Calculated properties

Within r²SCAN, Al$_{4}$NiMn [I4$_{1}$/amd, no. 141] is found to have a B$_{0}$ of 122 GPa. Within r²SCAN, AuCs$_{2}$ [Pbcn, no. 60] is found to have a B$_{0}$ of 6 GPa. Within r²SCAN, SmTm9Bi2Pt2Sn7Ge2SiO42 [C2/m, #12] is found to have a B$_{0}$ of 200 GPa. Within r²SCAN, Ir$_{2}$CaP$_{2}$ [P3$_{2}$21, no. 154] is found to have a B$_{0}$ of 149 GPa. Sn$_{2}$HgCu$_{5}$Te$_{4}$Se$_{4}$ [P-42m, no. 111] was studied in r²SCAN, where its B$_{0}$ equals 57 GPa. Ge$_{2}$AsSe [R-3m, no. 166] was studied in GGA-PBEsol, where its B$_{0}$ equals 75 GPa. Within r²SCAN, IrW$_{4}$C$_{3}$ [P-6m2, no. 187] is found to have a B$_{0}$ of 380 GPa. Within r²SCAN, Nb$_{2}$AlGdO$_{6}$ [C2/m, no. 12] is found to have a B$_{0}$ of 165 GPa. Within r²SCAN, Y2Be2SiO7 [P-421m] is found to have a B$_{0}$ of 173 GPa. Within r2SCAN+rVV10, BiBaNa [P-62m, no. 189] is found to have a B$_{0}$ of 27 GPa. Within r2SCAN+U, Cs3KFeCrO8 [P3m1, #156] is found to have a B$_{0}$ of 26 GPa. D019 Co$_{3}$W [P6$_{3}$/mmc, no. 194] was studied in r²SCAN, where its B$_{0}$ equals 254 GPa. Within r2SCAN+U, Mo$_{6}$ScLa$_{7}$O$_{30}$ [R-3, no. 148] is found to have a B$_{0}$ of 111 GPa. Cs2CdTiO4 [I-4] was studied in r²SCAN, where its B$_{0}$ equals 48 GPa. Within r²SCAN, Ba$_{7}$Cl$_{2}$F$_{12}$ [P-6, no. 174] is found to have a B$_{0}$ of 58 GPa. AlMnCdF$_{7}$ [P2$_{1}$/m, no. 11] was studied in r2SCAN+U, where its B$_{0}$ equals 55 GPa. Within r2SCAN+U, ramsdellite MnO$_{2}$ is found to have a B$_{0}$ of 148 GPa. When MnO2 (pyrolusite, P42/mnm) is measured, the bulk modulus is 260 GPa (isothermal). Within r2SCAN+D4, r-BN is found to have a B$_{0}$ of 143 GPa. When it is measured, the bulk modulus is 33.4 GPa (rhombohedral, energy-dispersive XRD). C14 Mn$_{2}$Ti was studied in r²SCAN, where its B$_{0}$ equals 87 GPa. NiGe$_{2}$ [Fm-3m, no. 225] was studied in GGA-PBEsol, where its B$_{0}$ equals 124 GPa. HgCd2SeS2 [Cmc21] was studied in r2SCAN+rVV10, where its B$_{0}$ equals 59 GPa. Within r2SCAN+rVV10, VAlO$_{4}$ [P-1, no. 2] is found to have a B$_{0}$ of 119 GPa. W$_{4}$Sc$_{3}$CoY$_{4}$O$_{24}$ [P1, no. 1] was studied in r2SCAN+rVV10, where its B$_{0}$ equals 139 GPa. Within r2SCAN+D4, GeS [Cmc21] is found to have a B$_{0}$ of 27 GPa. When GeS (alpha-SnS type, Pnma) is measured, the bulk modulus is 40.7 GPa.